DFT results

At the PBEsol level, an ordered alloy with Sc on 1 of 16 W sites in W in Im-3m (neutral W15Sc cell of symmetry Pm-3m, in tension along [100], other stresses relaxed) (remark: not checked against measurements; earlier instabilities weren't tested) shows an ideal tensile strength (first peak of the true stress) of 29.5 GPa and an engineering tensile strain at the peak stress of 15 %.
According to PBEsol, Zn-doped CaTiO3 perovskite (1 Zn replacing Ca per 8 f.u.) (at zero stress, in Pm) (remark: not checked against measurements) has a lowest zone-center optical phonon (40-atom cell, no LO-TO splitting) of 91 cm-1 and a highest zone-center optical phonon (40-atom cell, no LO-TO splitting) of 802 cm-1.
According to LDA, Al2S2Se quintuple layer of α-In2Se3 type (Se-Al-S-Al-S from the top) (relative to the polar form with its fourfold metal at the bottom, AbCaB form (both metals sixfold, middle anion centred), own relaxed lattice) (remark: not checked against measurements) has an energy relative to the polar form of 129.67 meV per 5-atom cell.
According to HSE06 on r²SCAN+rVV10 geometries, layered hexagonal AlN alloyed with Zn and Ti (8.33% and 8.33% of the cation sublattice, respectively), flat layers imposed (pinned to the wurtzite polymorph's (0001) surface mesh, biaxial in-plane strain of +3%, cation disorder from a single Al40Zn4Ti4N48 SQS) (remark: this method missed its lab check) has a calculated band gap (counting any defect levels) of 2.4 eV.
According to r2SCAN, an In atom (bonded to 5 O; 3.43 Å from the defect) at an O vacancy holding one H (charge +1; as H on metal; the missing O was bonded to 2 Ga and 1 Zn; nearest metals Ga at 1.7 Å, Zn at 2.1 Å, Ga at 2.8 Å, Zn at 2.9 Å and In at 3.4 Å) in amorphous multicomponent oxide with In, Ga and Zn cations in a mole ratio of 2:1:2 (remark: not checked against measurements; a learned potential made the glass; includes a lasting rearrangement of the glass; without the cell's charged background, about 0.2 eV higher per unit of positive charge; with the core hole its sign may differ) has an initial-state In 1s binding-energy shift (relative to its element's mean in the defect-free film) of 0.17 eV and an initial-state In 1s binding-energy shift (relative to the same atom without the defect) of 0.07 eV.
At the rev-vdW-DF2 level, AlH3Cl* → AlH3* + Cl* on the Al-terminated NiAl(100) surface (remark: this method puts whole depositions too far uphill) shows a reaction energy (each species adsorbed separately) of -0.17 eV.
According to HSE06 on r²SCAN geometries, an O atom (bonded to 2 Ga and 2 Zn; 2.76 Å from the defect) at an O vacancy (charge 0; the missing O was bonded to 2 Ga and 1 Zn; nearest metals Ga at 1.4 Å, Ga at 1.6 Å, Zn at 2.4 Å, Ga at 3.1 Å and Ga at 3.3 Å) in amorphous Ga-Zn oxide (Ga:Zn = 2:1) (remark: such values missed their lab check; a learned potential made the glass) has a quadrupole coupling C_Q of ¹⁷O of 2.54 MHz.
According to LDA on r²SCAN+rVV10 geometries, a shorted metal-ferroelectric-metal structure of Pca2_1 Hf0.5Zr0.5O2(001) with Hf(0001) as top and bottom electrodes (8 cation planes thick, ordered alloy, hcp Hf strained to fit the film, abrupt single-domain model, polarization counted from cubic fluorite, polarized from bottom to top, with one O moved from the film's outermost layer into the electrode at the top interface, one per 79 Å², neutral cell) (remark: the same calculation in r2SCAN+rVV10 missed its lab check; the electrode is strained by up to 5.1%) has an energy to move that O into the electrode of -0.72 eV.